Simulation summary

DFT (r2SCAN) predicts that cubic PdRbCsCl6 (F-43m) (remark: doubtful: it includes the strain energy of another functional's geometry) has an energy of mixing from Rb2PdCl6 and Cs2PdCl6 in the Fm-3m structure of 3.605 meV/atom.